Formula  Symmetry  System  Theory  Remark  Result  measured
AuSn2  Fm-3m, no. 225  -  rSCAN  -  DOS within ~0.2 eV of E_F 0.510 states/eV per atom  -
AgAuCl4  C2/c  -  rVV10  without LO-TO splitting  highest optical phonon frequency at Γ 321 cm^-1  -
ordered Sr0.5Ca0.5O  R-3m, no. 166  -  AM05  -  θ_D from the mean sound velocity 525.8 K  -
AgPdIn2Bi2  F222  -  PBEsol  without LO-TO splitting  highest optical phonon frequency at Γ 158 cm^-1  -
Ta6NiPt3  Amm2, no. 38  (100) in-plane biaxial strain of -0.75%  HSE12s  -  calculated band gap 0.00 eV  -
SrMg2Se3  Immm, no. 71  -  vdW-DF2  -  conduction-band effective mass 0.15 mₑ  -
galena (PbS)  Fm-3m  +3% shear strain between [110] and [001]  HSE06  -  calculated band gap 0.58 eV  unstrained PbS (Fm-3m): band gap = 0.42 eV (300 K)
TiGe  Cmcm, no. 63  -  HSE06  -  DOS within ~0.4 eV of E_F 0.379 states/eV per atom  -
SrSc2S4  I422, no. 97  -  r2SCAN  -  heat of formation -2.05 eV/atom  -
Cs2ZnCl4F  P4/mmm, no. 123  -  HSE06  doubtful: the cell and its end members may not have kept one structure  enthalpy of mixing ΔH_mix from the P4/mmm end members Cs2ZnF5 and Cs2ZnCl5 7.443 meV per atom  -
NiSb2  Fm-3m, no. 225  -  PBEsol  -  lowest ω_opt(Γ) (< 0 if imaginary) 127.0 cm^-1  -
MgAl2TiO6  R3, no. 146  -2.4% uniaxial deformation along [0001]  HSE06  -  calculated band gap 5.25 eV  -